Eu<sub>4</sub>OBr<sub>6</sub> (P6<sub>3</sub>mc), Eu vacancy (V<sub>Eu</sub>) diffusion, ion charge: 2, path: the easiest that leads in all three directions by r2SCAN+rVV10 on a learned potential's paths -> migration energy for three-dimensional diffusion 1.86 eV
ordered AgGa<sub>0.5</sub>Al<sub>0.5</sub>Se<sub>2</sub> (I-4), missing Se atom (V<sub>Se</sub>) by DD-RSH-CAM -> (+2/0) defect level above the top of the valence band 1.01 eV, (+2/0) defect level below the bottom of the conduction band 1.40 eV, (0/-1) defect level above the top of the valence band 1.90 eV, (0/-1) defect level below the bottom of the conduction band 0.51 eV, (-1/-2) defect level above the top of the valence band 2.41 eV, (-1/-2) defect level below the bottom of the conduction band 0.00 eV